bare Ru(0001) versus 4H-SiC(0001), with one H on each top Si atom, initial uptake of bis(ethylcyclopentadienyl)ruthenium after the inhibitor (dimethylamino)trimethylsilane (100 Pa; a full layer wherever it stays), precursor at 10 Pa
functional: transition-state theory on optB88-vdW//r2SCAN+rVV10 (no better than guessing on published processes)
remark: r2SCAN+rVV10 missed its lab check on sticking probabilities; first steps on ideal surfaces, not a film's selectivity; this approach missed its lab check on selectivity; uptake on H-terminated SiC is rough; uptake on Ru(0001) is rough
log10 of the uptake rate on Ru(0001) over that on H-terminated SiC (150 °C): 30.2
log10 of the uptake rate on Ru(0001) over that on H-terminated SiC (250 °C): 24.2
log10 of the uptake rate on Ru(0001) over that on H-terminated SiC (350 °C): 20.1